Calculated properties

At the DFT-r2SCAN level, Ag on Hf's site in HfO2 (space group P42/nmc) shows a nearest-neighbour Ag–O distance, charge state +1 of 1.94 angstrom, an Ag dopant offset from the lattice site at q = +1 of 0.25 angstrom, a nearest-neighbour Ag–O distance, charge state -1 of 2.01 angstrom, an Ag dopant offset from the lattice site at q = -1 of 0.34 angstrom, a nearest-neighbour Ag–O distance, charge state -2 of 2.13 angstrom and an Ag dopant offset from the lattice site at q = -2 of 0.18 angstrom. According to DD-RSH-CAM, a silver interstitial in alpha-gallium oxide (space group No. 167) (remark: the guest may have taken a host atom's site) has a nearest-neighbour Ag–O distance, charge state +5 of 1.91 angstrom. At the DFT-r2SCAN level, a silver interstitial in rutile germanium dioxide (space group No. 136) shows a nearest-neighbour Ag–O distance, charge state +3 of 1.88 angstrom, a nearest-neighbour Ag–O distance, charge state +2 of 1.96 angstrom and a nearest-neighbour Ag–O distance, charge state +1 of 2.10 angstrom. At the DFT-HSE06 level, a silver substitutional on hafnium in HfZrO4 (HZO) (space group No. 4) (chemically ordered alloy) shows a nearest-neighbour Ag–O distance, charge state +1 of 1.99 angstrom, an Ag dopant offset from the lattice site at q = +1 of 0.24 angstrom, a nearest-neighbour Ag–O distance, charge state 0 of 1.99 angstrom, an Ag dopant offset from the lattice site at q = 0 of 0.27 angstrom, a nearest-neighbour Ag–O distance, charge state -1 of 2.00 angstrom and an Ag dopant offset from the lattice site at q = -1 of 0.22 angstrom.